r2SCAN+U+rVV10 gives RbLiMnCl4 (P21/m) a m_e* of 5.90 m_e. DFT-r2SCAN predicts that PbEuZr2O6 (Imm2) has a m_e* of 0.67 m_e. r2SCAN+rVV10 gives CsAgTe2 (C2/m) a m_e* of 0.42 m_e. r2SCAN+U gives Fr2CeCuCl6 (Fm-3m) a m_e* of 16.00 m_e. DFT-r2SCAN predicts that LuHPo (P-6m2) has a m_e* of 0.32 m_e. r2SCAN+U predicts that TlMgUCl6 (P-31c) has a m_e* of 5.30 m_e. r2SCAN+rVV10 predicts that Rb2PbHg2Te4 (C2/m) has a m_e* of 0.37 m_e. r2SCAN+rVV10 predicts that RaSr4Cl10 (R-3m) has a m_e* of 0.45 m_e. r2SCAN+rVV10 predicts that Sr8N4S (F-43m) has a m_e* of 1.60 m_e. r2SCAN+rVV10 predicts that C9H7I2Mo (P-1) has a m_e* of 2.90 m_e. DFT-r2SCAN gives CsPd(SO4)2 (C2/m) a m_e* of 2.10 m_e. DFT-r2SCAN predicts that Ba2CuHgO4 (P4/mmm) has a m_e* of 0.98 m_e.